Formula & Symmetry & System & Theory & Remark & Result \\
\hline
hafnon (HfO$_4$Si) & - & $\mathrm{B_{Si}}$–$\mathrm{H_{i}}$ pair, charge -1, spin 1/2, about C1 symmetry, nucleus: O with 1 Si at 1.65 Å and 2 Hf at 2.08 to 2.26 Å, 2.81 Å from the atom with the most spin & hybrid DFT (HSE06) & this charge is never the stable one & ¹⁷O hyperfine coupling (A$_{xx}$ + A$_{yy}$ + A$_{zz}$)/3 -45.7 MHz; ¹⁷O dipolar hyperfine coupling T (A∥ = a$_{iso}$ + 2T) -7.17 MHz; quadrupolar coupling constant χ of oxygen-17 3.03 MHz; η 0.87; Voronoi spin population of the atom 0.054 electrons; s-projected spin magnetization within the atom's PAW sphere 0.005 electrons \\
AsGa & - & $\mathrm{As_{Ga}}$–$\mathrm{O_{As}}$ pair, charge 0, spin 1/2, about C3v symmetry, nucleus: As with 4 Ga at 2.45 to 2.48 Å, 8.31 Å from the atom with the most spin, mean of 6 alike & PBEsol on HSE06 geometries & this charge is never the stable one; the cell is far too small for this state & Voronoi spin population of the atom 0.010 electrons \\
insertion channel of the gas-phase SiCl$_2$ + Pt(CH$_3$)$_2$(CO)$_2$ reaction leading to Pt(SiCl$_2$CH$_3$)(CH$_3$)(CO)$_2$ & - & - & CCSD(T)//ωB97X-D3(BJ) & the same calculation in ωB97M-V missed its lab check on transition metals' reaction enthalpies & Δ$_r$H(298 K) -247.1 kJ mol⁻¹ \\
wurtzite GaN & P63mc & B on Ga's site next to Fe on Ga's site, charge 0, spin 5/2, about C1 symmetry, nucleus: Ga with 4 N at 1.94 to 1.95 Å, 3.22 Å from the atom with the most spin & PBEsol on HSE06 geometries & the isotropic part lacks core polarization & A$_{iso}$(⁶⁹Ga) 10.9 MHz; dipolar hyperfine coupling T(⁶⁹Ga) (A∥ = A$_{iso}$ + 2T) 1.27 MHz \\
the reaction Ru(C2H5)Cp(CO)2* + O* → Ru(C2H5)Cp(CO)* + CO2* on Ru(10-11) & - & - & rev-vdW-DF2 & this method missed its lab check; the saddle is only one stage's, and another may be higher; the barrier may be far too high, as the path may not begin at the reactant's lowest pose; DFT didn't follow the whole path & activation energy relative to the separately adsorbed reactants 1.68 eV \\
TiC & Fm-3m & Bi migration by the vacancy mechanism, on C's site, paired with a vacancy of C, rich limits set by the pure elements or spontaneous vacancies, ignoring other compounds & optB86b-vdW on r2SCAN geometries & the same calculation in r2SCAN missed its lab check; diffusion in real samples may be far faster & activation energy of diffusion with equilibrium vacancies, Ti-rich 2.99 eV; activation energy of diffusion with equilibrium vacancies, C-rich 3.85 eV \\
Cu segregant at the N-terminated Ir(111)/WC-type TaN(0001) coincidence interface & - & most open Ir site, solute density 1/1.02 nm⁻², coincidence cell 16:13, twist 13.9°, ε(TaN) = 2.7%, 2.7% & DFT (r2SCAN) & not checked against measurements; an idealized interface, with no sites tried inside the TaN & energy change on moving the solute from a substitutional site in bulk Ir to the segregation site -0.70 eV \\
β-Ga$_2$O$_3$ & - & $\mathrm{Cl_{O}}$–$\mathrm{Zn_{Ga}}$ pair, q = 0, sites: O (3 Ga at 1.84–1.94 Å) and Ga (4 O at 1.84–1.87 Å) & DFT (r2SCAN) & - & average net Bader charge of 3 oxygen atoms at a distance of 2.3 Å from the defect centre -1.28 e; average net Bader charge of 2 gallium atoms at a distance of 3.1 Å from the defect centre 1.96 e; average net Bader charge of 2 oxygen atoms at a distance of 3.1 Å from the defect centre -1.29 e; average net Bader charge of 2 oxygen atoms at a distance of 3.3 Å from the defect centre -1.29 e; QTAIM charge of a single O atom 3.8 Å away from the defect centre -1.30 e; average net Bader charge of 5 oxygen atoms at a distance of 3.9 Å from the defect centre -1.31 e \\